Computed values

interstitial H in amorphous Sn-Zn oxide (Sn:Zn = 1:1), 155-atom sample no. 4 by DD-PBE0 + transition-state theory with r²SCAN prefactors (remark: a learned potential made the glass; the activation energy is too high, to judge by measurements on In-Ga-Zn oxides) => log10 of the defect's diffusivity in cm²/s (at 200 °C, Fermi level at the conduction band minimum, with trapping at charge -1) -14.6
gaseous MoH2(O)2 by ωB97X-D3(BJ) => dipole moment 2.39 D
theta-Al2O3, Vac(Al) defect, at the Al site with 4 O neighbors (average distance 1.77 Å), spin moment 2 μB in the -1 charge state and 1 μB in the -2 charge state, with the -1 charge state in a metastable structure by HISS (remark: such barriers missed their lab check, and real ones can be far lower) => Marcus capture barrier (electron capture at charge -1) 2.45 eV, Marcus capture barrier (hole capture at charge -2) 0.04 eV
amorphous InZnO_x (In/Zn = 1/3), O atom (bonded to 3 In and 1 Zn; 2.78 Å from the defect) at interstitial H (charge -1; as a hydroxyl; nearest metals In at 2.4 Å, In at 2.5 Å, Zn at 2.6 Å, Zn at 2.8 Å and In at 3.0 Å) by DFT-r2SCAN (remark: not checked against measurements; a learned potential made the glass; it may ionize in a larger cell; metals trap two of the electrons, and in HSE06 such forms are almost never as stable as charge +1; without the cell's charged background, about 0.2 eV higher per unit of positive charge; with the core hole its sign may differ) => initial-state O 1s binding-energy shift (relative to its element's mean in the defect-free film) 0.00 eV, initial-state O 1s binding-energy shift (relative to the same atom without the defect) 0.07 eV
F-43m AlAs host with selenium incorporated at 1.56% of the arsenic lattice positions (3.4×10²⁰ cm⁻³), periodic dopants in the neutral charge state, lattice vectors of the r2SCAN-relaxed undoped host, spin-orbit effects omitted by TASK on r²SCAN geometries (remark: not checked against measurements) => Fermi level above the conduction band edge 0.225 eV
Al8SbAs7 [F-43m], interstitial Pd, an ordered alloy by DD-RSH-CAM => distance from the Pd atom to its nearest neighbour, As (charge +1) 2.50 Å, distance from the Pd atom to its nearest neighbour, As (charge 0) 2.56 Å
OC(O)CFO adsorbed on Ir(100) by rev-vdW-DF2 => net Bader charge on the adsorbate -0.55 e, work function change on adsorption (one adsorbate per 1.19 nm²) 0.27 eV, highest harmonic wavenumber of the adsorbate 1829 cm-1
3C-GaP, Ag(Ga) defect, N↑ − N↓ equivalent to 2 μB at q = 0 and 1 μB at q = -1 by r²SCAN + one-dimensional multiphonon theory with HSE06 coupling (remark: the spin is unsure; from an extrapolated curve; other routes probably dominate; such values missed their lab check badly, and real capture can be far faster) => direct multiphonon capture cross-section at 300 K (hole capture at charge -1) 2.5e-15 cm²